Simulation summary

At the r²SCAN with spin–orbit coupling level, K2Cu2HgBr6 (C2/m, monoclinic) shows a spin splitting of the valence band of 0.00 meV, a spin-splitting parameter α of the valence band of 0.00 eV Å, a spin splitting Δ_CB of 0.00 meV and a spin-splitting coefficient α for conduction electrons of 0.00 eV Å.

According to r²SCAN with spin–orbit coupling, CsKPdF6 (P3m1) has a spin splitting of the valence band of 6 meV and a spin splitting Δ_CB of 3 meV.

According to r²SCAN with spin–orbit coupling, Sr2CdBiSb (Cmc21, orthorhombic) has a spin splitting of the valence band of 0.00 meV, a spin-splitting parameter α of the valence band of 0.17 eV Å, a spin splitting Δ_CB of 0.00 meV and a spin-splitting coefficient α for conduction electrons of 0.42 eV Å.

At the r²SCAN with spin–orbit coupling level, Ca2ZnSnF8 (P2/m) shows a spin splitting of the valence band of 0.00 meV, a spin-splitting parameter α of the valence band of 0.00 eV Å, a spin splitting Δ_CB of 0.00 meV and a spin-splitting coefficient α for conduction electrons of 0.00 eV Å.

At the r²SCAN with spin–orbit coupling level, Nb3TeICl6 (P3m1) shows a spin splitting of the valence band of 7 meV, a spin-splitting parameter α of the valence band of 0.08 eV Å and a spin splitting Δ_CB of 0.00 meV.

According to r²SCAN with spin–orbit coupling, Cu2Ga2Se7Cl8 (C2/c) has a spin splitting of the valence band of 0.00 meV, a spin-splitting parameter α of the valence band of 0.00 eV Å, a spin splitting Δ_CB of 0.00 meV and a spin-splitting coefficient α for conduction electrons of 0.00 eV Å.

According to r²SCAN with spin–orbit coupling, Na2CaPbBr6 (R3, rhombohedral) has a spin splitting of the valence band of 68 meV, a spin splitting Δ_CB of 46 meV and a spin-splitting coefficient α for conduction electrons of 0.20 eV Å.

At the r²SCAN with spin–orbit coupling level, magnesium orthotellurate (R3, rhombohedral) shows a spin splitting of the valence band of 6 meV and a spin splitting Δ_CB of 0.00 meV.